- NiPd2Te2 (P63/mmc): r2SCAN+rVV10 mass density 8.21 g/cc, decomposition energy (negative if stable) 295 meV atom⁻¹, E_coh 3.78 eV per atom, density of states at the Fermi energy 0.55 per eV per atom
- GdZrP (I4/mmm), (001) surface: DFT-r2SCAN WF 2.9 eV
- monoclinic CrTeSe4 (P2/c): r2SCAN+rVV10 (remark: the magnetic order is undecided) largest site-resolved magnetic moment 2.72 Bohr magnetons, volume magnetization μ_0M 0.00 T, magnitude of the spin polarization at the Fermi level 0.00 %, lowest energy among non-FM spin configurations, referenced to FM -4 meV per magnetic atom
- tetragonal Ag8Cu8Hg8Ge7MoS32 (I-4): DFT-r2SCAN bulk modulus B_0 69 GPa